| crystal | space group | system | theory | remark | result |
|---|---|---|---|---|---|
| ZrAl3-type Pd3Tl | I4/mmm | r2SCAN structure | PBEsol + Boltzmann transport with a constant relaxation time | the same calculation in r2SCAN missed its lab check on Hall coefficients for a constant mean free path | ordinary weak-field Hall coefficient at 295 K (negative if electron-like) (field along a) 18.1 ×10⁻¹⁰ m³/C; ordinary weak-field Hall coefficient at 295 K (negative if electron-like) (field along c) -5.82 ×10⁻¹⁰ m³/C; ordinary weak-field Hall coefficient at 295 K (negative if electron-like) (averaged over directions) 10.1 ×10⁻¹⁰ m³/C |
| intermediate in the gas-phase ligand metathesis Ni(CH2CHCH2)2 + Al(CH3)3 → Ni(CH2CHCH2)(CH3) + Al(CH2CHCH2)(CH3)2 | - | singlet, with both the old and the new bonds | ωB97M-V//ωB97X-D3(BJ) | not checked against measurements | enthalpy at 298 K relative to the separated reactants -32.2 kJ/mol |
| scission of surface-bound CH2OH into surface-bound CH2 and OH on the Al/Ni termination of NiAl(110) | - | - | rev-vdW-DF2 | - | C-O distance in the transition state (breaking bond) 2.11 Å; magnitude of the transition state's imaginary frequency (rigid slab) 284 cm-1; net Bader charge on the adsorbate in the transition state -1.02 e; zero-point correction to the forward barrier -0.12 eV |
| CH3NH adspecies on the Si termination of Mo5Si3(110) | - | - | rev-vdW-DF2 | this method missed its lab check | formation energy (against CH4(g), NH3(g) and H2(g)) -0.41 eV |
| reaction Mo(N(CH3)2)* + H* → Mo* + HN(CH3)2* on Si-terminated hexagonal MoSi2(10-11) | - | - | optB88-vdW//rev-vdW-DF2 | this method puts whole depositions too far uphill | reaction energy (each species adsorbed separately) 0.68 eV |
| gaseous Si(O)MeF | - | name: fluoro(methyl)oxosilicon | binary-encounter-Bethe (BEB) theory on Hartree-Fock orbitals with an ωB97M-V threshold | not checked against measurements | total electron-impact ionization cross section at 100 eV 7.72 Å²; total electron-impact ionization cross section at 200 eV 6.48 Å²; total electron-impact ionization cross section at 500 eV 3.98 Å²; total electron-impact ionization cross section at 1000 eV 2.46 Å² |
| gas-phase negative ion formation via e⁻ + HCNH → HNC + H⁻ | - | parent molecule: iminomethyl radical | CCSD(T)//ωB97X-D3(BJ) | not checked against measurements | thermochemical threshold energy at 0 K 0.62 eV |
| bare W(110) | - | reaction LaCp3 → C15H14La* + H* (by C-H scission; LaCp3 = tris(cyclopentadienyl)lanthanum), 1.13 nm² cell | RPBE//r2SCAN+rVV10 | not checked against measurements | reaction energy (from the separated reactants to the adsorbed products, with the surface annealed) -1.38 eV |
| indium gallium oxide (amorphous, 3 In per 1 Ga) | - | Ga atom (neighbours O at 1.82, 1.84 and 1.84 Å; nearest metal Ga at 2.90 Å; 1.74 Å from the defect) with the most spin in its sphere at an O vacancy (charge +1; the missing O was bonded to 1 In and 2 Ga; nearest metals Ga at 1.7 Å, In at 2.1 Å, Ga at 2.1 Å, Ga at 3.2 Å and In at 3.2 Å) | HSE06 on r2SCAN geometries | a learned potential made the glass; this form is never the stable one in HSE06 | net s spin on the atom (in its PAW sphere) 0.079 electrons; net p spin on the atom (in its PAW sphere) 0.103 electrons; net d spin on the atom (in its PAW sphere) 0.012 electrons |
| RuTi | Pm-3m | Mo migration by the vacancy mechanism, on Ti's site, paired with a vacancy of Ti | PBEsol on r2SCAN geometries | not checked against measurements | solute-vacancy binding energy (positive if they attract) 0.20 eV |
| MgF2(110) | - | ligand transfer F* + Si(CH3)4 → CH3* + SiF(CH3)3, which hands CH3 to a top Mg atom (originally bonded to 5 F), 1.58 nm² cell | RPBE//r2SCAN+rVV10 | not checked against measurements | adsorption energy before reaction (negative if bound) 0.13 eV; reaction energy (from the separated reactants to the adsorbed products, before desorption) 2.02 eV |
| gaseous Zr(NCO)4 | - | name: tetrakis(isocyanato)zirconium | ωB97M-V without VV10//ωB97X-D3(BJ) | - | dipole moment 0.03 D |